First-principles data

formula	space group	theory	remark	excess enthalpy over a mechanical mixture of I4/mmm TiCu8 and I4/mmm TiAg8 [meV atom⁻¹]
TiCu5Ag3	Imm2	HSEsol	doubtful: it includes the strain energy of another functional's geometry	73.25